monoclinic FePO₄ (P2₁/c)
functional: r²SCAN+U
energy offset ΔE to the next same-spin valence band: 0.00 eV

monoclinic K₃Fe₅(PO₄)₆ (C2/c)
functional: r²SCAN+U
energy offset ΔE to the next same-spin valence band: 0.00 eV